GaAl2In5N8 (Cm)
functional: HISS
energy of mixing from In5Al3N8 and In5Ga3N8 in the Cm structure: 0.501 meV/atom